| formula | system | theory | remark | passivation energy relative to Br2 molecules (negative if exothermic) with the Fermi level at Si midgap [eV] | reaction energy for passivation by HBr with release of 1/2 H2 (EF at Si mid-gap, negative = exothermic) [eV] |
|---|---|---|---|---|---|
| dangling Si bond with mixed Si2O back-bonding and added Br, near the interface of HfO2/SiO2 on Si(001) | 0.5 Å into the Si from interface 4, the lower (001) face of Si against SiO2 | HSE06 | one site in one model; the site was built around H, so may be tight; a lower structure may be missing; its depth differs with its charge; not checked against measurements | -2.53 | -1.98 |